First-principles data

Formula  Symmetry  Functional  Result
antiperovskite Mn3SnN  -  r2SCAN meta-GGA  absorptive part of the interband relative permittivity at 3 eV 12; absorptive part of the interband relative permittivity at 5 eV 6.7
W3Al  Cmmm  r2SCAN meta-GGA  absorptive part of the interband relative permittivity at 0.5 eV 34; absorptive part of the interband relative permittivity at 0.75 eV 36; absorptive part of the interband relative permittivity at 1 eV 26; absorptive part of the interband relative permittivity at 1.25 eV 25; absorptive part of the interband relative permittivity at 1.5 eV 25; absorptive part of the interband relative permittivity at 2 eV 30
Pd6BP  P-31c  r2SCAN meta-GGA  absorptive part of the interband relative permittivity at 3 eV 11; absorptive part of the interband relative permittivity at 5 eV 7.5
BaMgIn6  P4/mmm  r2SCAN meta-GGA  absorptive part of the interband relative permittivity at 0.5 eV 100; absorptive part of the interband relative permittivity at 0.75 eV 45; absorptive part of the interband relative permittivity at 1 eV 31; absorptive part of the interband relative permittivity at 1.25 eV 27; absorptive part of the interband relative permittivity at 1.5 eV 27; absorptive part of the interband relative permittivity at 2 eV 24
NbCo5  Cmmm  r2SCAN meta-GGA  absorptive part of the interband relative permittivity at 0.5 eV 51; absorptive part of the interband relative permittivity at 0.75 eV 47; absorptive part of the interband relative permittivity at 1 eV 51; absorptive part of the interband relative permittivity at 1.25 eV 46; absorptive part of the interband relative permittivity at 1.5 eV 39; absorptive part of the interband relative permittivity at 2 eV 38
Y6Zn5In  Immm  r2SCAN meta-GGA  absorptive part of the interband relative permittivity at 3 eV 14; absorptive part of the interband relative permittivity at 5 eV 4.7
Sc4SbSe2S  P2/m  r2SCAN meta-GGA  absorptive part of the interband relative permittivity at 3 eV 6.8; absorptive part of the interband relative permittivity at 5 eV 7.7
PaNiRh2  P4/mmm  r2SCAN meta-GGA  absorptive part of the interband relative permittivity at 0.5 eV 9.7; absorptive part of the interband relative permittivity at 0.75 eV 16; absorptive part of the interband relative permittivity at 1 eV 17; absorptive part of the interband relative permittivity at 1.25 eV 16; absorptive part of the interband relative permittivity at 1.5 eV 17; absorptive part of the interband relative permittivity at 2 eV 17
Cr2MnRu  Pmmm  r2SCAN meta-GGA  absorptive part of the interband relative permittivity at 3 eV 22; absorptive part of the interband relative permittivity at 5 eV 11
PtAuZn6  R-3m  r2SCAN meta-GGA  absorptive part of the interband relative permittivity at 3 eV 13; absorptive part of the interband relative permittivity at 5 eV 5.1
Pt3ZnAl2  P4/mmm  r2SCAN meta-GGA  absorptive part of the interband relative permittivity at 3 eV 12; absorptive part of the interband relative permittivity at 5 eV 6.3
La2Rh4CuSn3  P-4m2  r2SCAN meta-GGA  absorptive part of the interband relative permittivity at 3 eV 9.9; absorptive part of the interband relative permittivity at 5 eV 6.1
CaAlAs  Cmcm  r2SCAN meta-GGA  absorptive part of the interband relative permittivity at 0.5 eV 3.8; absorptive part of the interband relative permittivity at 0.75 eV 2.2; absorptive part of the interband relative permittivity at 1 eV 2.1; absorptive part of the interband relative permittivity at 1.25 eV 1.9; absorptive part of the interband relative permittivity at 1.5 eV 2.8; absorptive part of the interband relative permittivity at 2 eV 4.9
YCu4In6  I-42m  r2SCAN meta-GGA  absorptive part of the interband relative permittivity at 0.5 eV 71; absorptive part of the interband relative permittivity at 0.75 eV 62; absorptive part of the interband relative permittivity at 1 eV 50; absorptive part of the interband relative permittivity at 1.25 eV 38; absorptive part of the interband relative permittivity at 1.5 eV 36; absorptive part of the interband relative permittivity at 2 eV 33
MoRh2Pt2  C2/m  r2SCAN meta-GGA  absorptive part of the interband relative permittivity at 3 eV 22; absorptive part of the interband relative permittivity at 5 eV 6.3
Sr2GaBiAs  P2_1/m  r²SCAN+rVV10  absorptive part of the interband relative permittivity at 0.5 eV 7.2; absorptive part of the interband relative permittivity at 0.75 eV 3.4; absorptive part of the interband relative permittivity at 1 eV 4.6; absorptive part of the interband relative permittivity at 1.25 eV 6.0; absorptive part of the interband relative permittivity at 1.5 eV 9.8; absorptive part of the interband relative permittivity at 2 eV 6.2